DFT results

Formula; Symmetry; Case; Functional; Remark; Result
AlBN2; P3m1; at 8 GPa; PBEsol; -; "lowest optical phonon frequency at Γ (imaginary shown as negative) 300.2 cm^-1; relative permittivity εr (electronic contribution, averaged over directions) 4.903"
orthorhombic InGaPSb; No. 25; -; PW91; -; lowest optical phonon frequency at Γ (imaginary shown as negative) 55.36 cm^-1
cubic MgTiAgTl; No. 216; same cell size and shape as MgHfAgTl; r2SCAN; doubtful; lowest optical phonon frequency at Γ (imaginary shown as negative) 69.87 cm^-1
rhombohedral CrFe₃Si₄; No. 146; -; PET-OMat-S (machine-learned potential); -; lowest optical phonon frequency at Γ (imaginary shown as negative) 182.7 cm^-1
tetragonal RuNi; No. 123; +3% strain applied along the [100] axis; PBEsol; -; lowest optical phonon frequency at Γ (imaginary shown as negative) 184.8 cm^-1
monoclinic Hg₂ZnTe₃; No. 5; -; PBEsol; -; lowest optical phonon frequency at Γ (imaginary shown as negative) 27.30 cm^-1
orthorhombic Ba₃Ti₂SnO₉; No. 65; -; PBE; -; lowest optical phonon frequency at Γ (imaginary shown as negative) -275.6 cm^-1
beta-Si3N4; P63/m; -; r2SCAN; -; lowest optical phonon frequency at Γ (imaginary shown as negative) 184.9 cm^-1
rhombohedral HfZr₃CN₃; No. 160; -; PET-OMat-S (machine-learned potential); -; lowest optical phonon frequency at Γ (imaginary shown as negative) 94.64 cm^-1
tetragonal ScZnAlC₂; No. 115; under 4 GPa; PBEsol; -; lowest optical phonon frequency at Γ (imaginary shown as negative) 91.86 cm^-1
monoclinic Ge₂Si; No. 12; -; PBEsol; -; lowest optical phonon frequency at Γ (imaginary shown as negative) 82.17 cm^-1
CsRbI2; P-3m1; -; PBE; -; "lowest optical phonon frequency at Γ (imaginary shown as negative) 39.15 cm^-1; relative permittivity εr (electronic contribution, averaged over directions) 2.720"
TiSiC2; R3m; +2% biaxial strain in the (0001) plane, other dimensions held; PBEsol; -; "lowest optical phonon frequency at Γ (imaginary shown as negative) 174.4 cm^-1; relative permittivity εr (electronic contribution, averaged over directions) 13.16; zero-frequency electronic refractive index (directional average) 3.628"
orthorhombic TaTiN₂; No. 44; -; MACE-MPA-0 (machine-learned potential); -; lowest optical phonon frequency at Γ (imaginary shown as negative) 138.3 cm^-1
orthorhombic Ba₃ZrSn₂O₉; No. 65; -; MACE-MPA-0 (machine-learned potential); -; lowest optical phonon frequency at Γ (imaginary shown as negative) 75.52 cm^-1
monoclinic Sn₄Si₃C; No. 6; -; rev-vdW-DF2; -; lowest optical phonon frequency at Γ (imaginary shown as negative) 33.40 cm^-1
trigonal GaAlPSb; No. 156; -; MACE-MPA-0 (machine-learned potential); -; lowest optical phonon frequency at Γ (imaginary shown as negative) 81.65 cm^-1
Pt3Co2Al5; C2/m; -; PET-OMat-S (machine-learned potential); -; lowest optical phonon frequency at Γ (imaginary shown as negative) 62.18 cm^-1
GeSi5C6; P3m1; -; SevenNet-l3i5 (machine-learned potential); -; lowest optical phonon frequency at Γ (imaginary shown as negative) 102.6 cm^-1
InGaAlSb3; P3m1; -; PET-OMAD-S (machine-learned potential); -; lowest optical phonon frequency at Γ (imaginary shown as negative) 24.33 cm^-1
trigonal B₂PSb; No. 156; -; PET-MAD-S 1.6 (machine-learned potential); -; lowest optical phonon frequency at Γ (imaginary shown as negative) 153.1 cm^-1
rhombohedral ZrSiC₂; No. 160; +0.75% strain applied along the [0001] axis; PBEsol; -; lowest optical phonon frequency at Γ (imaginary shown as negative) 128.6 cm^-1
tetragonal MnFePd₂; No. 119; -; PET-OMat-S (machine-learned potential); not the ground state; lowest optical phonon frequency at Γ (imaginary shown as negative) 142.8 cm^-1
ScGaAlN3; I4mm; -; PET-MAD-S 1.6+D3(BJ) (machine-learned potential); -; lowest optical phonon frequency at Γ (imaginary shown as negative) 153.0 cm^-1
BaCa3O4; C2/m; -; rigid-ion Morse (force field); -; lowest optical phonon frequency at Γ (imaginary shown as negative) 110.8 cm^-1
C15 ZrZn₂; No. 227; under 5 GPa; MACE-MPA-0 (machine-learned potential); -; lowest optical phonon frequency at Γ (imaginary shown as negative) 108.2 cm^-1
trigonal InGaSeTe; No. 164; biaxially strained by +2% in the (0001) plane; r²SCAN+rVV10; -; lowest optical phonon frequency at Γ (imaginary shown as negative) 22.91 cm^-1
tetragonal AlGa; No. 123; -; r2SCAN; -; lowest optical phonon frequency at Γ (imaginary shown as negative) 140.1 cm^-1
cubic LiRhIn₂; No. 225; -; r2SCAN; -; lowest optical phonon frequency at Γ (imaginary shown as negative) 137.3 cm^-1
tetragonal Ba₂TiTaO₆; No. 123; +2.25% shear deformation between [100] and [001]; PBE; -; lowest optical phonon frequency at Γ (imaginary shown as negative) 93.83 cm^-1
tetragonal cupric oxide (CuO); No. 131; +1% strain applied along the [110] axis; PET-MAD-S 1.6 (machine-learned potential); -; lowest optical phonon frequency at Γ (imaginary shown as negative) 169.8 cm^-1
Cu3Au-type Nb₃Si; -; -; PBE; -; lowest optical phonon frequency at Γ (imaginary shown as negative) 201.5 cm^-1